## vacancy-ordered double perovskite Rb2PdI6, (111) facet, 19.1 Å slab
HSE06 results
VBM depth below vacuum: 6.06 eV

## Mg3PtPd2Zn3 (space group P-62m), Cd substituting for Zn, 1 in 9
PBEsol results
density of electronic states g(E) within roughly 0.4 eV on either side of the Fermi level: 0.339 states/eV per atom

## Y2Ni3TiGe4 (space group C222, orthorhombic), substitutional Si on the Ge site (Si_Ge) (site 1 of 3), site fraction 1/12
HSE06 results
density of electronic states g(E) within roughly 0.4 eV on either side of the Fermi level: 0.311 states/eV per atom

## BaY2O2 (space group I4/mmm, tetragonal)
r2SCAN+rVV10 results
density of electronic states g(E) within roughly 0.2 eV on either side of the Fermi level: 0.524 states/eV per atom

## Ba3Mg2 (space group P4/mmm, tetragonal), (101) facet, 4.2 Å slab
HSE03 results
density of electronic states g(E) within roughly 0.2 eV on either side of the Fermi level: 1.649 states/eV per atom

## RbPtO6I (space group P312, trigonal), (11-20) facet, 10.4 Å slab
r2SCAN results
VBM depth below vacuum: 6.38 eV

## YCu4Al2 (space group I4/mmm), Au substituting for Cu, 1 in 16
HSE06 results
substitution energy: -0.58 eV

## Sr5Ge2Si (space group I4/mcm), neutral N interstitial, 32-atom cell, from the pure elements
HSE06 results
remark: doubtful: it includes the strain energy of another functional's geometry
ΔE_f: -0.50 eV

## ZrTi4NbN6 (space group P2/m), neutral Ti vacancy (site 1 of 2), 24-atom cell
r2SCAN results
average nearest-neighbor outward relaxation at the defect site: 0.079 Å
largest host-atom relaxation distance: 0.152 Å

## Ca4GeS5, film, in (100) orientation,, around 9 Å in thickness, indices relative to the ordered structure's axes, outermost Ca exchanged for Zn
HSEsol results
calculated direct gap E_g,dir: 3.196 eV

## Ba3SbO6 (space group R-3, rhombohedral)
LDA results
density of electronic states g(E) within roughly 0.4 eV on either side of the Fermi level: 0.805 states/eV per atom

## V5MoMn4 (space group P4/mmm, tetragonal), (110) facet, 8.1 Å slab
HSE06 results
work function φ: 4.89 eV

## Ir4PtAl5 (space group P4/mmm), (110) surface, 6.2 Å film
HSE06 results
work function φ: 5.00 eV

## Sr2Mn2OSe2F2 (space group I4/mmm, tetragonal), substitutional Cl on the Se site (Cl_Se), site fraction 1/8
HSE06 results
calculated largest E_g near the Fermi energy: 2.491 eV
calculated energy gap between occupied and unoccupied states: 0.000 eV

## Fe2Co (space group P-3m1, trigonal)
PET-OMat-S (machine-learned potential) results
bulk modulus: 172 GPa

## Y4RuIr2 (space group R-3m), neutral Y-on-Ir antisite, 28-atom cell, from the pure elements
PET-OMat-S (machine-learned potential) results
ΔE_f: 3.70 eV